Computed values

Pb3Se2Te (I4/mmm) by PET-OMat-S (machine-learned potential) → ΔHf -0.50 eV atom⁻¹